According to LDA, ordered CdTe₀.₂₅Se₀.₇₅ (Cm, no. 8) (remark: doubtful: it includes the strain energy of another functional's geometry) has an E_mix (ref. CdSe and CdTe, both P63mc) of 12.40 meV per atom.